{"compound": "Cu2HfI6", "space_group": "No. 147", "method": "rev-vdW-DF2", "volume [Å³/atom]": 33.9}